Calculated properties

We ran DD-RSH-CAM on substitutional gallium in diamond-cubic germanium (remark: this method missed its lab check) and found that its highest stable charge state is 0.00 e and its lowest stable defect charge state is -1 e.
We ran transition-state theory on r2SCAN+rVV10 on the reaction O-[C4H12NSi]* + Hf(NEtMe)4 → O-Hf(NEtMe)3* + [C4H12NSi]NEtMe (Hf(NEtMe)4 = tetrakis(ethylmethylamido)hafnium) at a full inhibitor layer of bis(dimethylamino)dimethylsilane (bound by SiMe2(NMe2)2 + H* → SiC4H12N* + C2H7N; 1.7 per nm²) on amorphous HfO<sub>2</sub> surface with an OH density of 6.7 nm⁻² (1.19 nm² slab cell, gas phase at 10 Pa) (remark: not checked against measurements; a higher saddle may lie on the way; from a constrained structure, not a true saddle; one patch of a glass that a learned potential made; other bonds change too; the true top may be higher; with estimated vibrations) and found that its common logarithm of the net per-site reaction rate in s⁻¹ at 150 °C, competition from other reactions ignored is -16.8, its common logarithm of the net per-site reaction rate in s⁻¹ at 250 °C, competition from other reactions ignored is -14.6 and its common logarithm of the net per-site reaction rate in s⁻¹ at 350 °C, competition from other reactions ignored is -13.2.
When the aqueous cleavage of the Si-O bond of Si(CH2CH2CF3)(OH)2-OSiH3 (a cluster model of a low-k film or a silane's monolayer) by F⁻ (3 extra explicit H2O, [etchant] = 1 M, associative pathway) is calculated with ωB97M-V/SMD//B3LYP-D4 (remark: this method missed its lab check), the Gibbs free energy of the reactant complex relative to the separated reactants at 25 °C is 20.4 kJ/mol, the ΔG of TS1 for Si-F bond formation at 25 °C with respect to the separate reactants is 44.4 kJ/mol, the free energy of the adduct intermediate relative to the isolated reactants at 25 °C is 39.1 kJ/mol, the ΔG<sub>TS2</sub> relative to the free reactants (Si-O breaking, T = 25 °C) is 64.1 kJ/mol and the G(product complex) − G(separated reactants) at 25 °C is 40.4 kJ/mol.
We ran r2SCAN on H interstitial in amorphous InGaZnO<sub>4</sub> (charge +1 (hydroxyl), O–Ga bond length 1.87 Å, O–Zn 2.09 and 2.09 Å, H to next O 1.76 Å) (remark: a learned potential made the glass; this method's wavenumbers just missed their lab check) and found that its harmonic wavenumber of the O–H stretching mode is 3049 cm⁻¹, its d_O-H is 1.000 Å and its net atomic charge of H from Bader analysis is 0.63 e.
When a Cl atom (in ClTi; bonded to Ti, and to Mo of the surface) of the adsorbed product of the step TiCl2* → TiCl* + Cl* (earlier: TiCl4 dissociates at its bond to Cl, then the fragment gives Cl to the face) on adsorbate-free Mo(110) (surface coverage 0.89 nm⁻²) is calculated with r2SCAN on r2SCAN+rVV10 geometries (remark: the product may have lower forms), the Bader charge on Cl in the ground state is -0.67 e, the Bader atomic charge q(Cl) in the core-hole final state, hole charge counted is -0.09 e and the increase in the adsorbate's Bader electron population with the core hole (an overestimate of the charge transfer) is 0.68.
We ran r2SCAN with HSE06 band edges on a chromium-for-titanium substitution in cubic perovskite strontium titanium trioxide (remark: a further charge may be stable; this method missed its lab check) and found that its highest stable charge state is 2 e and its lowest stable defect charge state is -1 e.
When the aqueous cleavage of the Si-Si bond of Si(OH)-Si under the dimer of a nine-atom cage cut from Si(100) and capped with H (a cluster model of silicon) by HF (3 further explicit waters, etchant at 1 mol/L, associative path) is calculated with ωB97M-V/SMD//B3LYP-D4 (remark: this method missed its lab check; the change with temperature is unreliable), the Gibbs free energy of activation ΔG‡ at 80 °C for the greatest climb from the reactants or any previously reached minimum is 82.7 kJ/mol and the lg(k/s⁻¹) per bond from Eyring theory at 80 °C and c(etchant) = 1 mol/L is 0.6.
When the first transition state in the aqueous cleavage of the Sn-O bond of Sn(CH3)(OH)2-OSn(OH)2CH3 (a cluster model of a tin-oxo resist) by H2O2 (keeping its O-O bond) (3 further explicit waters, etchant at 1 mol/L, a path on which the metal first binds the new group; at this point: Sn-O forms and 2 H transfers) is calculated with ωB97M-V/SMD//B3LYP-D4, the Wiberg bond order between the central Sn and the leaving O is 0.61, the partial charge on the central Sn from IAO population analysis is 1.83 e, the leaving-oxygen IAO charge is -1.02 e and the forming-bond Sn–O Wiberg index is 0.33.
When the reaction B(CH3)3(g) → B(CH3)2* + CH3* (dissociative adsorption; B(CH3)2 goes to the C atom and CH3 to the Si atom) at two bonded surface atoms (bare Si and bare C) on otherwise H-covered 4H-SiC(11-20) (1.07 nm² cell) is calculated with rev-vdW-DF2//r2SCAN+rVV10 (remark: not checked against measurements), the adsorption energy of the reactant before it reacts (negative values mean binding) is -0.44 eV and the reaction energy relative to the separated reactants is -1.91 eV.
When the gas-phase reaction Si(NMe2)3(OEt) → Si(NMe2)2(OEt) + NMe2 is calculated with a collision-limit estimate on PBE0-D3(BJ) (remark: not checked against measurements), the log10 k<sub>∞</sub> (s⁻¹), upper bound, 200 °C is -22.9, the log10 k<sub>∞</sub> (s⁻¹), upper bound, 300 °C is -15.3 and the log10 k<sub>∞</sub> (s⁻¹), upper bound, 400 °C is -10.0.
When a free-standing 0.61 nm diameter [100] nanowire of Cu [Fm-3m] (9 atoms per repeat) is calculated with PBEsol on rescaled r2SCAN geometries, the density of states at the Fermi level is 0.631 states/(eV atom).
When the APB on (110) in zinc monosulfide [F-43m, no. 216] (offset in-plane from the ideal structure, fixed normal stress giving 3% elongation along the normal, incl. work against it) is calculated with HSE06 on r2SCAN geometries (remark: not checked against measurements), the fault energy per unit area is 2507 mJ/m².